Computed values

PBEsol+DMFT run on SnRh₂Cr (space group P4/mmm), point defect Ni_Cr, sublattice concentration 1/8 finished: largest long-lived d-shell local moment in the paramagnetic state = 3.827 Bohr magnetons, highest instantaneous on-site magnetic moment of the d electrons = 4.000 Bohr magnetons
HSE06 run on Cu₄PdAg₃Hf₄ (space group I4mm) finished: computed band gap = 0.0 eV
HSE06 run on Eu₂CN₂Cl₂ (space group C2/m), (100) face, film thickness 4.7 Å finished: highest spin moment of any atom = 6.810 Bohr magnetons
r2SCAN run on ordered WGe₀.₅Si₁.₅ (space group P2₁/m) finished: unit-cell edge length a = 4.563 Å, lattice parameter b = 4.584 Å, c lattice constant = 7.930 Å